| Crystal | Case | Theory | Remark | Result |
|---|---|---|---|---|
| tetragonal Hf0.5Zr0.5O2 (P42/nmc) whose O sites are 1.56% vacant, uncompensated | on a (001) polar-phase template at -2% epitaxial strain, in its own energetically favored orientation, one Hf16Zr16O63 quasirandom configuration | LDA | the same calculation in r2SCAN+rVV10 missed its lab check | energy referenced to the polar Pca21 film 26.7 meV per formula unit |
| amorphous In-Zn mixed oxide with a molar In-to-Zn ratio of 1:1 | O atom (neighbours Zn at 2.00 Å (which has 4 O), Zn at 2.01 Å (4 O), In at 2.09 Å (5 O), In at 2.25 Å (6 O)), sample 4, generated by quenching, no defect introduced, smeared by 1 eV, energy axis anchored to the peak position measured for ZnO | r2SCAN with half a core hole | not checked against measurements; a learned potential made the glass | O K-edge σ_abs at peak 1 of 3 0.96 Mb; O K-edge XAS intensity at the top of peak 2 of 3 (as a cross section) 1.18 Mb; O K-edge NEXAFS cross section at the 3rd of 3 maxima 0.37 Mb |